| compound | space group | case | theory | remark | result |
|---|---|---|---|---|---|
| CrB-type HfAl | Cmcm | (110) top surface, current along [001], single crystal with fully diffuse surfaces | r2SCAN + a Boltzmann size-effect model | not checked against measurements; its bulk resistivity comes from a calculation that missed its lab check | 295 K resistivity of a square nanowire, 5 nm × 5 nm cross-section 63.3 μΩ cm; 295 K resistivity of a square nanowire, 10 nm × 10 nm cross-section 50.5 μΩ cm; 295 K resistivity of a square nanowire, 20 nm × 20 nm cross-section 43.5 μΩ cm |
| MgCu$_{4}$In | F-43m, #216 | monocrystalline with (110) top facet, current flow in the plane of that facet and normal to [1-10], zero surface specularity | r2SCAN + a Boltzmann size-effect model | not checked against measurements; its bulk resistivity comes from a calculation that missed its lab check | 295 K resistivity of a square nanowire, 5 nm × 5 nm cross-section 28.1 μΩ cm; 295 K resistivity of a square nanowire, 10 nm × 10 nm cross-section 18.4 μΩ cm; 295 K resistivity of a square nanowire, 20 nm × 20 nm cross-section 13.5 μΩ cm |
| PtAg$_{3}$ | Pm-3m, #221 | orientation-averaged, single crystal, diffuse surface scattering (p = 0) | r2SCAN+SOC + a Boltzmann size-effect model | not checked against measurements; its bulk resistivity comes from a calculation that missed its lab check | 295 K resistivity of a square nanowire, 5 nm × 5 nm cross-section 25.2 μΩ cm; 295 K resistivity of a square nanowire, 10 nm × 10 nm cross-section 14.2 μΩ cm; 295 K resistivity of a square nanowire, 20 nm × 20 nm cross-section 8.55 μΩ cm; 295 K resistivity of a square nanowire, 50 nm × 50 nm cross-section 5.10 μΩ cm |
| NiAs-type IrSn | P6$_{3}$/mmc, #194 | monocrystalline with (0001) top facet, current flow in the plane of that facet and normal to [11-20], zero surface specularity | r2SCAN + a Boltzmann size-effect model | not checked against measurements; its bulk resistivity comes from a calculation that missed its lab check | 295 K resistivity of a square nanowire, 5 nm × 5 nm cross-section 26.9 μΩ cm; 295 K resistivity of a square nanowire, 10 nm × 10 nm cross-section 17.2 μΩ cm; 295 K resistivity of a square nanowire, 20 nm × 20 nm cross-section 12.4 μΩ cm |
| FeB-type TiSi | Pnma | (100) top surface, current along [010], single crystal with fully diffuse surfaces | r2SCAN + a Boltzmann size-effect model | not checked against measurements; its bulk resistivity comes from a calculation that missed its lab check | 295 K resistivity of a square nanowire, 5 nm × 5 nm cross-section 74.9 μΩ cm; 295 K resistivity of a square nanowire, 10 nm × 10 nm cross-section 47.9 μΩ cm; 295 K resistivity of a square nanowire, 20 nm × 20 nm cross-section 33.8 μΩ cm |
| Pt$_{5}$AgSi | P4/mmm, #123 | J ∥ [100] on (001), single crystal, Fuchs-Sondheimer-type diffuse surfaces with p = 0 | r2SCAN + a Boltzmann size-effect model | not checked against measurements; its bulk resistivity comes from a calculation that missed its lab check | 295 K resistivity of a square nanowire, 5 nm × 5 nm cross-section 31.8 μΩ cm; 295 K resistivity of a square nanowire, 10 nm × 10 nm cross-section 22.2 μΩ cm; 295 K resistivity of a square nanowire, 20 nm × 20 nm cross-section 17.2 μΩ cm |
| B2 IrAl | Pm-3m | (111) top surface, current along [10-1], single crystal with fully diffuse surfaces | r2SCAN + a Boltzmann size-effect model | not checked against measurements; its bulk resistivity comes from a calculation that missed its lab check | 295 K resistivity of a square nanowire, 5 nm × 5 nm cross-section 59.0 μΩ cm; 295 K resistivity of a square nanowire, 10 nm × 10 nm cross-section 33.1 μΩ cm; 295 K resistivity of a square nanowire, 20 nm × 20 nm cross-section 19.3 μΩ cm |
| B2 RhAl | Pm-3m | averaged over orientations, single crystal with fully diffuse surfaces | r2SCAN + a Boltzmann size-effect model | not checked against measurements; its bulk resistivity comes from a calculation that missed its lab check | 295 K resistivity of a square nanowire, 5 nm × 5 nm cross-section 39.1 μΩ cm; 295 K resistivity of a square nanowire, 10 nm × 10 nm cross-section 22.4 μΩ cm; 295 K resistivity of a square nanowire, 20 nm × 20 nm cross-section 13.7 μΩ cm; 295 K resistivity of a square nanowire, 50 nm × 50 nm cross-section 8.14 μΩ cm |
| beta′-AgZn | Pm-3m, #221 | orientation-averaged, single crystal, diffuse surface scattering (p = 0) | r2SCAN + a Boltzmann size-effect model | not checked against measurements; its bulk resistivity comes from a calculation that missed its lab check | 295 K resistivity of a square nanowire, 5 nm × 5 nm cross-section 21.3 μΩ cm; 295 K resistivity of a square nanowire, 10 nm × 10 nm cross-section 13.3 μΩ cm; 295 K resistivity of a square nanowire, 20 nm × 20 nm cross-section 9.19 μΩ cm; 295 K resistivity of a square nanowire, 50 nm × 50 nm cross-section 6.79 μΩ cm |
| Ag$_{2}$ScAl | Fm-3m, #225 | orientation-averaged, single crystal, diffuse surface scattering (p = 0) | RPBE + a Boltzmann size-effect model | not checked against measurements; its bulk resistivity comes from a calculation that missed its lab check | 295 K resistivity of a square nanowire, 5 nm × 5 nm cross-section 48.7 μΩ cm; 295 K resistivity of a square nanowire, 10 nm × 10 nm cross-section 33.7 μΩ cm; 295 K resistivity of a square nanowire, 20 nm × 20 nm cross-section 26.3 μΩ cm; 295 K resistivity of a square nanowire, 50 nm × 50 nm cross-section 22.1 μΩ cm |
| LuNi$_{2}$Si$_{2}$ | I4/mmm, #139 | J ∥ [010] on (101), single crystal, Fuchs-Sondheimer-type diffuse surfaces with p = 0 | r2SCAN + a Boltzmann size-effect model | not checked against measurements; its bulk resistivity comes from a calculation that missed its lab check | 295 K resistivity of a square nanowire, 5 nm × 5 nm cross-section 47.7 μΩ cm; 295 K resistivity of a square nanowire, 10 nm × 10 nm cross-section 33.8 μΩ cm; 295 K resistivity of a square nanowire, 20 nm × 20 nm cross-section 26.9 μΩ cm |
| LiPdIn$_{2}$ | Fm-3m, #225 | monocrystalline with (001) top facet, current flow in the plane of that facet and normal to [110], zero surface specularity | r2SCAN + a Boltzmann size-effect model | not checked against measurements; its bulk resistivity comes from a calculation that missed its lab check | 295 K resistivity of a square nanowire, 5 nm × 5 nm cross-section 36.1 μΩ cm; 295 K resistivity of a square nanowire, 10 nm × 10 nm cross-section 22.6 μΩ cm; 295 K resistivity of a square nanowire, 20 nm × 20 nm cross-section 15.7 μΩ cm |
| beta-LiPb | Pm-3m | (111) top surface, current along [10-1], single crystal with fully diffuse surfaces | PBEsol + a Boltzmann size-effect model | not checked against measurements; its bulk resistivity comes from a calculation that missed its lab check; the phonons aren't converged; the lattice has imaginary phonons at 295 K in one or more functionals | 295 K resistivity of a square nanowire, 5 nm × 5 nm cross-section 33.1 μΩ cm; 295 K resistivity of a square nanowire, 10 nm × 10 nm cross-section 22.3 μΩ cm; 295 K resistivity of a square nanowire, 20 nm × 20 nm cross-section 17.1 μΩ cm |
| tantalum metal | Im-3m, #229 | orientation-averaged, single crystal, diffuse surface scattering (p = 0) | r2SCAN + a Boltzmann size-effect model | not checked against measurements | 295 K resistivity of a square nanowire, 5 nm × 5 nm cross-section 22.2 μΩ cm; 295 K resistivity of a square nanowire, 10 nm × 10 nm cross-section 17.9 μΩ cm; 295 K resistivity of a square nanowire, 20 nm × 20 nm cross-section 15.8 μΩ cm; 295 K resistivity of a square nanowire, 50 nm × 50 nm cross-section 14.6 μΩ cm |
| Heusler Pd$_{2}$ScAl | - | monocrystalline with (110) top facet, current flow in the plane of that facet and normal to [1-10], zero surface specularity | r2SCAN + a Boltzmann size-effect model | not checked against measurements; its bulk resistivity comes from a calculation that missed its lab check; the lattice has imaginary phonons at 295 K in one or more functionals | 295 K resistivity of a square nanowire, 5 nm × 5 nm cross-section 31.8 μΩ cm; 295 K resistivity of a square nanowire, 10 nm × 10 nm cross-section 26.5 μΩ cm; 295 K resistivity of a square nanowire, 20 nm × 20 nm cross-section 23.7 μΩ cm |
| B19 WIr | Pmma | averaged over orientations, single crystal with fully diffuse surfaces | r2SCAN + a Boltzmann size-effect model | not checked against measurements; its bulk resistivity comes from a calculation that missed its lab check | 295 K resistivity of a square nanowire, 5 nm × 5 nm cross-section 27.8 μΩ cm; 295 K resistivity of a square nanowire, 10 nm × 10 nm cross-section 19.7 μΩ cm; 295 K resistivity of a square nanowire, 20 nm × 20 nm cross-section 15.5 μΩ cm; 295 K resistivity of a square nanowire, 50 nm × 50 nm cross-section 13.1 μΩ cm |